First-principles data

With r²SCAN, we obtain for Mg3ZnCd2S4Se2 (space group P1) a hole mass (harmonic mean over directions) of 0.589 m_e, a median energy of the optical transitions of 6.657 eV and an energy of mixing from Mg2CdS2Se and Zn2CdS2Se in the Cmc21 structure of 3.648 meV/atom.
Calculations on CuAl2Se3I (space group Cm) with r²SCAN+D3(BJ)-ATM yield a hole mass (harmonic mean over directions) of 1.075 m_e.
With HSE, we obtain for Al2SnTe (space group I-42d) (remark: doubtful) a hole mass (harmonic mean over directions) of 0.215 m_e.
Calculations on SrAg2Te2 (space group I4/mmm) with GGA-PBEsol yield a hole mass (harmonic mean over directions) of 0.400 m_e, a shear modulus (Hill average) of 15.80 GPa, a Young's modulus (Hill average) of 42.87 GPa, an elastic constant C11 of 85.52 GPa and an elastic constant C12 of 24.19 GPa.